First-principles data

amorphous indium zinc oxide with an atomic In:Zn ratio of 1:3, Zn atom (bonded to 5 O; to 4 O without the defect; 3.98 Å from the defect) at an O vacancy (charge +2; the missing O was bonded to 1 In and 3 Zn; nearest metals In at 2.1 Å, Zn at 2.3 Å, Zn at 2.7 Å, Zn at 3.1 Å and Zn at 3.2 Å) by DFT (r2SCAN) (remark: such values missed their lab check; a learned potential made the glass) => electric quadrupole interaction constant C_Q(⁶⁷Zn) -24.7 MHz, η (EFG) 0.53
amorphous InGaZnO4 of low density (4.75 g/cm³), Zn atom (bonded to 3 O; 2.56 Å from the defect) at an O vacancy (charge +2; the missing O was bonded to 2 In and 1 Zn; nearest metals In at 2.5 Å, Zn at 2.6 Å, In at 2.7 Å, Ga at 3.3 Å and Ga at 3.6 Å) by DFT (r2SCAN) (remark: such values missed their lab check; a learned potential made the glass; the structure isn't a minimum in HSE06; includes a lasting rearrangement of the glass) => electric quadrupole interaction constant C_Q(⁶⁷Zn) -52.2 MHz, η (EFG) 0.80
amorphous gallium zinc oxide with an atomic Ga:Zn ratio of 1:2, Zn atom (bonded to 4 O; 3.22 Å from the defect) at interstitial H (charge -1; as a hydroxyl; nearest metals Zn at 2.5 Å, Zn at 2.7 Å, Zn at 2.8 Å, Ga at 2.9 Å and Ga at 3.0 Å) by HSE06 on r2SCAN geometries (remark: such values missed their lab check; a learned potential made the glass; it may ionize in a larger cell; metals trap two of the electrons, and in HSE06 such forms are almost never as stable as charge +1) => electric quadrupole interaction constant C_Q(⁶⁷Zn) 17.7 MHz
amorphous indium zinc oxide with an atomic In:Zn ratio of 1:1, Zn atom (bonded to 4 O; 3.33 Å from the defect) at interstitial H (charge -1; as H on metal; nearest metals Zn at 1.7 Å, Zn at 1.8 Å, In at 2.2 Å, Zn at 3.3 Å and Zn at 3.3 Å) by HSE06 on r2SCAN geometries (remark: such values missed their lab check; a learned potential made the glass; usually not the lowest form at this charge; includes a lasting rearrangement of the glass) => electric quadrupole interaction constant C_Q(⁶⁷Zn) -24.8 MHz
amorphous In-Ga-Zn oxide (In:Ga:Zn = 4:2:3), Zn atom (bonded to 5 O; to 4 O without the defect; 3.64 Å from the defect) at interstitial H (charge -1; as H on metal; nearest metals In at 1.7 Å, In at 2.1 Å, Zn at 2.9 Å, Ga at 3.0 Å and In at 3.1 Å) by LAK on r2SCAN geometries (remark: such values missed their lab check; a learned potential made the glass; usually not the lowest form at this charge) => electric quadrupole interaction constant C_Q(⁶⁷Zn) 20.4 MHz
amorphous 1:3:6 indium-gallium-zinc oxide, Zn atom (bonded to 4 O; 3.47 Å from the defect) at an O vacancy (charge 0; the missing O was bonded to 1 In, 2 Ga and 1 Zn; nearest metals Ga at 1.6 Å, Ga at 1.7 Å, Zn at 1.8 Å, In at 2.8 Å and Ga at 3.2 Å) by DFT (r2SCAN) (remark: such values missed their lab check; a learned potential made the glass) => electric quadrupole interaction constant C_Q(⁶⁷Zn) 36.7 MHz, η (EFG) 0.29
amorphous 5:1:3 indium-gallium-zinc oxide, Zn atom (bonded to 5 O; 3.75 Å from the defect) at an O vacancy (charge +2; the missing O was bonded to 3 In; nearest metals In at 2.3 Å, In at 2.6 Å, In at 2.6 Å, Zn at 2.9 Å and In at 2.9 Å) by LAK on r2SCAN geometries (remark: such values missed their lab check; a learned potential made the glass) => electric quadrupole interaction constant C_Q(⁶⁷Zn) 16.0 MHz
amorphous 1:1:4 indium-gallium-zinc oxide, Zn atom (bonded to 4 O at 1.85 to 2.25 Å), defect-free, quenched sample 2 by HSE06 on r2SCAN geometries (remark: such values missed their lab check; a learned potential made the glass) => electric quadrupole interaction constant C_Q(⁶⁷Zn) 35.0 MHz
amorphous In-Ga-Zn oxide (In:Ga:Zn = 1:3:2), Zn atom (bonded to 4 O; 2.35 Å from the defect) at interstitial H (charge +1; as a hydroxyl; nearest metals Zn at 2.2 Å, Zn at 2.4 Å, Ga at 2.4 Å, Zn at 2.5 Å and Zn at 2.5 Å) by HSE06 on r2SCAN geometries (remark: such values missed their lab check; a learned potential made the glass) => electric quadrupole interaction constant C_Q(⁶⁷Zn) -7.0 MHz
amorphous gallium zinc oxide with an atomic Ga:Zn ratio of 1:5, Zn atom (bonded to 4 O; 3.28 Å from the defect) at an O vacancy (charge 0; the missing O was bonded to 2 Ga and 1 Zn; nearest metals Ga at 1.4 Å, Ga at 1.6 Å, Zn at 1.7 Å, Zn at 3.3 Å and Zn at 3.4 Å) by HSE06 on r2SCAN geometries (remark: such values missed their lab check; a learned potential made the glass) => electric quadrupole interaction constant C_Q(⁶⁷Zn) 22.7 MHz
amorphous 1:1:2 indium-gallium-zinc oxide, Zn atom (bonded to 4 O at 1.89 to 2.05 Å), defect-free, quenched sample 6 by HSE06 on r2SCAN geometries (remark: such values missed their lab check; a learned potential made the glass) => electric quadrupole interaction constant C_Q(⁶⁷Zn) -18.0 MHz
amorphous gallium zinc oxide with an atomic Ga:Zn ratio of 1:1, Zn atom (bonded to 4 O at 1.89 to 2.05 Å) (the lower in coupling of 2 such), defect-free, quenched sample 1 by DFT (r2SCAN) (remark: such values missed their lab check; a learned potential made the glass; the sign means little, as η is near 1) => electric quadrupole interaction constant C_Q(⁶⁷Zn) -20.6 MHz, η (EFG) 0.95
amorphous 3:2:1 indium-gallium-zinc oxide, Zn atom (bonded to 5 O; 2.40 Å from the defect) at interstitial H (charge +1; as a hydroxyl; nearest metals Zn at 2.4 Å, Ga at 2.5 Å, In at 2.6 Å, In at 2.9 Å and Ga at 3.0 Å) by LAK on r2SCAN geometries (remark: such values missed their lab check; a learned potential made the glass) => electric quadrupole interaction constant C_Q(⁶⁷Zn) -25.0 MHz
amorphous 5:1:6 indium-gallium-zinc oxide, Zn atom (bonded to 5 O; to 4 O without the defect; 2.92 Å from the defect) at an O vacancy (charge 0; the missing O was bonded to 2 In and 2 Zn; nearest metals Zn at 2.1 Å, In at 2.3 Å, Zn at 2.3 Å, In at 2.5 Å and Zn at 2.9 Å) by HSE06 on r2SCAN geometries (remark: such values missed their lab check; a learned potential made the glass; it may ionize in a larger cell) => electric quadrupole interaction constant C_Q(⁶⁷Zn) 15.3 MHz
amorphous 3:1:2 indium-gallium-zinc oxide, Zn atom (bonded to 4 O; 3.78 Å from the defect) at interstitial H (charge +1; as a hydroxyl; nearest metals Zn at 2.5 Å, In at 2.7 Å, Ga at 2.8 Å, Ga at 3.0 Å and In at 3.1 Å) by DFT (r2SCAN) (remark: such values missed their lab check; a learned potential made the glass; the structure isn't a minimum in HSE06; the sign means little, as η is near 1) => electric quadrupole interaction constant C_Q(⁶⁷Zn) -18.2 MHz, η (EFG) 0.91